First-principles data

monoclinic Ti<sub>2</sub>Ta<sub>2</sub>C<sub>3</sub> in C2/m / r2SCAN meta-GGA / ρ × λ (worst axis) 29.6 ×10⁻¹⁶ Ω m²
orthorhombic Mg<sub>7</sub>Pt<sub>2</sub>Au<sub>2</sub> in Imm2 / r2SCAN meta-GGA / ρ × λ (worst axis) 17.5 ×10⁻¹⁶ Ω m²